DFT results

PBEsol ΔSCF on r²SCAN+rVV10 geometries gives a surface Ir atom (bonded to 9 Ir, and to C of the adsorbate; 0.1 Å above the adsorbate-free surface's top heavy atom) beside intact adsorbed RuCp2 on adsorbate-free Ir (111) facet (at a coverage of 0.98/nm²) (remark: its lab check passed, but had no case like this; partly dissociated, with a bond stretched by over 18%; at best metastable, as a reacted form is lower) an Ir 4f7/2 core-level binding energy (CLBE, Fermi-level reference, aligned to one measured peak) of 60.51 eV and a binding energy offset of the iridium 4f7/2 photoemission peak from the substrate's own peak of -0.30 eV.
r²SCAN+rVV10//rev-vdW-DF2 predicts that the reaction Mo(N(CH3)2)3(NH2)* + H* → Mo(N(CH3)2)2(NH2)* + HN(CH3)2* on Mo/N-terminated β-Mo2N(001) (remark: the same calculation in rev-vdW-DF2 missed its lab check; may include the slab's own magnetism; the saddle is only one stage's, and another may be higher; DFT didn't follow the whole path) has an activation barrier from reactants adsorbed at infinite separation of 1.64 eV.
r2SCAN meta-GGA predicts that an O atom (bonded to 1 Ga and 3 Zn; 3.50 Å from the defect) at an O vacancy (charge 0; the missing O was bonded to 4 Zn; nearest metals Zn at 1.4 Å, Zn at 1.4 Å, Zn at 1.7 Å, Zn at 3.1 Å and Zn at 3.4 Å) in amorphous Ga-Zn oxide (Ga:Zn = 1:2) (remark: such values missed their lab check; a learned potential made the glass) has a ¹⁷O quadrupolar coupling constant C_Q of -3.26 MHz and a quadrupolar asymmetry parameter η_Q of 0.74.
HISS gives an O vacancy with 2 N in place of 2 O beside it near the interface of Al2O3 on cation-terminated In0.5Ga0.5As(001) (0.1 Å below interface 1 on the In0.5Ga0.5As side, top Al2O3/cation-terminated In0.5Ga0.5As(001) interface) (remark: one site in one model; not checked against measurements) an E_pass with N2 and O2 molecules, E_F at midgap of In0.5Ga0.5As, negative means exothermic of 8.88 eV.
r²SCAN+rVV10 with HSE06 band edges gives the Pd_{Al} defect in cubic aluminium antimonide (remark: spin-orbit coupling matters here, and is left out; less sure for a partly filled d or f shell; a charge may not be stable) a charge-state transition level (2-/3-) referenced to the VBM of 1.74 eV and a charge-state transition level (2-/3-) under the CBM of 0.02 eV.
r2SCAN meta-GGA gives F_{N}-In_{Ga} in wurtzite gallium mononitride (charge 0, atom: In with 3 N at 2.17 to 2.19 Å, 1 F at 2.74 Å and 1 Ga at 2.80 Å, part of the defect) a ground-state Bader charge of In of 0.94 e.
r²SCAN+rVV10 predicts that the ligand transfer F* + Hhfac → hfac* + HF, which hands hfac to a top Si atom (originally bonded to 3 N and 1 F) on β-phase Si3N4(0001) with surface densities of 6.0 nm⁻² for fluorine and 6.0 nm⁻² for NH (surface unit cell of 1.50 nm²) (remark: not checked against measurements; the product has a lower form) has an energy change of reaction, separated reactants to products after desorption of 0.98 eV and a desorption energy of the gaseous reaction product of 0.63 eV.
r2SCAN meta-GGA gives V_O near the a-HfO2/a-Al2O3 interface (mixed Al/Hf coordination (1 Al, 2 Hf), 0.1 Å inside a-Al2O3 from interface 1) (remark: one site in one model; a nearby site is lower; a lower state of another sort isn't counted; the same calculation in HSE06 missed its lab check) a disproportionation energy U_eff for 2 D^q → D^(q+1) + D^(q−1), q = 0 of 0.89 eV.
transition-state theory on r²SCAN+rVV10 with PBEsol's prefactor predicts that a single Ru adatom at an A step (with a square microfacet), with Co in every third site of its edge, of Ru(0001) (remark: this method missed its lab check on barriers; the program warned about an electronic state; functionals disagree on its spin; the added element's arrangement is assumed) has a per-path rate constant for hopping along the foot of the step at 25 °C of 1.8e-07 s⁻¹, a per-path rate constant for hopping along the foot of the step at 100 °C of 0.0015 s⁻¹, a per-path rate constant for hopping along the foot of the step at 250 °C of 47 s⁻¹ and a per-path rate constant for hopping along the foot of the step at 400 °C of 15000 s⁻¹.
RPBE//r²SCAN+rVV10 gives the reaction H* → H(g) (desorption of a radical) at a surface In atom at the trench's edge on β2 phase of the otherwise clean InAs(001)-(2×4) surface (with a bare neighbouring As atom, 2.96 nm² surface cell) (remark: not checked against measurements) a ΔE_des of 1.37 eV.
PBE0-D3(BJ) on r²SCAN+rVV10 geometries predicts that the reaction Ge-O + NH3 → Ge-NH2 + H-O of one molecule with one Ge-O bond in a-GeO2 (one site chosen for a low-lying TS, d(Ge–O) = 1.77 Å, ∠Ge–O–Ge = 114°, 4 O on the attacked Ge, 2 Ge on the leaving O) (remark: barely checked against measurements; a learned potential made the glass; probably about 0.2 eV too low, to judge by coupled cluster on molecules) has a transition-state energy relative to the gas-phase molecule and pristine glass of 0.01 eV and a reaction barrier measured from the molecule's most stable state beside the bond of 0.59 eV.
r2SCAN meta-GGA predicts that F_{C}-Ge_{Si} in 4H-carborundum (4H polytype, charge -1, C1 symmetry, atom: the defect's F, with 1 Si as neighbours) has a highest local vibrational mode (LVM) frequency with only this atom allowed to move of 591 cm^-1, a second-highest vibrational wavenumber from the single-atom partial Hessian (all other atoms frozen) of 322 cm^-1 and an Einstein wavenumber along the softest principal axis (all other atoms fixed) of 189 cm^-1.